[r2SCAN] LiMg2Ga2 (P4/m): density = 3.61 g/cm³, energy above competing phases = 71 meV/atom, cohesive energy = 2.30 eV/atom, states at Fermi level = 0.29 per eV per atom
[r2SCAN] PtSbAs (P2_13): density = 10.61 g/cm³, cohesive energy = 4.24 eV/atom
[r2SCAN] Li2IrAu (Imm2): density = 11.82 g/cm³, states at Fermi level = 0.349 per eV per atom
[r2SCAN] calcium carbonate (P2_1/m): density = 2.87 g/cm³, energy above competing phases = 19 meV/atom, cohesive energy = 6.06 eV/atom; vs expt.: CaCO3 (R-3c): density 2.7102 g/cm³ (293 K), cohesive energy 2849.3 kJ/mol, or 5.9062 eV per atom (298.15 K, enthalpy of atomisation at 298 K)